Computed values

Crystal; Space group; System; Functional; Cell volume per atom [Å³/atom]
InGaPSb; R3m; +1.5% uniaxial strain along [0001]; PBEsol; 27.2